PBE+D3(BJ) gives Cd2SeSO8 in Amm2 (+1.6% biaxial strain in the (001) plane, other dimensions held) a hole mass (harmonic mean over directions) of 1.883 m_e, an energy relative to the unstrained cell of 3.540 meV/atom and a mean in-plane stress, positive in tension of 2.377 GPa.